Calculated properties

DFT-PBEsol run on hexagonal NbMoC2 in P-6m2, hexagonal finished: heat of formation = -0.22 eV atom⁻¹
MACE-MPA-0 (machine-learned potential) run on ZrAg5 in P4/mmm finished: V/N = 18.8 Å³ per atom